Computed values

When InGaPAs in No. 8 (uniaxial strain ∥ [010]: +1.5%, transverse dimensions constant) is calculated with PBE0@PBE, the calculated Eg is 1.70 eV.
We ran DFT-r2SCAN on a sheet of VSe2 (+0.5% biaxial strain in its plane) (remark: not the ground state) and found that its calculated Eg is 0.00 eV.
When Cd2SeTe in P-6m2 is calculated with DFT (LDA), the calculated Eg is 0.00 eV.
We ran PBE+D3(BJ) on V2Sn2S7Se in P3m1 (+1% uniaxial strain along [11-20]) and found that its calculated Eg is 0.00 eV.